Simulation summary

crystal, case, functional, remark, distance of closest approach (at 1000 eV) [Å], distance of closest approach (at 3000 eV) [Å]
isolated neutral H–Br atom pair, "head-on approach along the lowest potential curve found, at the stated c.m. energy", scalar-relativistic MP2, not checked against measurements, 0.1701, 0.0887